DFT results

Calculations on a neutral S vacancy in a sheet of WSTe (36-atom cell) with vdW-DF-cx yield an electron affinity (EA) of 4.00 eV.
With HSE, we obtain for a (110)-oriented ordered MgSe0.5Te0.5 surface (No. 123) (film thickness 11.4 Å) an electron affinity (EA) of 3.81 eV.
Calculations on a sheet of SnTeS4 (Pmn21) (2 layers) with TASK yield an electron affinity (EA) of 4.80 eV.
Calculations on a (110)-oriented YSO surface (No. 64) (film thickness 10.2 Å) with r²SCAN yield an electron affinity (EA) of 2.26 eV.
Calculations on a sheet of Bi2Sb4SeTe8 (C2/m) (1 layer) with r²SCAN+D3(BJ) yield an electron affinity (EA) of 4.26 eV.
With HSE12, we obtain for a (11-20)-oriented Al2EuGe2 surface (No. 164) (film thickness 8.4 Å) (remark: doubtful) an electron affinity (EA) of 3.27 eV.
With r²SCAN, we obtain for neutral antisite tungsten on the molybdenum sublattice in a sheet of MoWSe2Te2 (36-atom supercell) an electron affinity (EA) of 3.90 eV.
Calculations on a (010)-oriented ordered CdS0.2Te0.8 surface (No. 8) (film thickness 6.8 Å) with N12 yield an electron affinity (EA) of 3.56 eV.